DFT results

| crystal | symmetry | functional | result |
|---|---|---|---|
| Sc2Ag2Cu2CdIn | No. 115 | PET-MAD-S 1.6 (machine-learned potential) | shear modulus (Hill average) 26.17 GPa; Young's modulus (Hill average) 71.09 GPa; elastic constant C11 139.3 GPa; elastic constant C12 32.80 GPa; elastic constant C13 78.07 GPa; elastic constant C33 94.81 GPa |
| ZrSnSe2Te2 | No. 164 | DFT-HSE06 | density of states within about 0.2 eV of the Fermi level 0.119 states/eV per atom |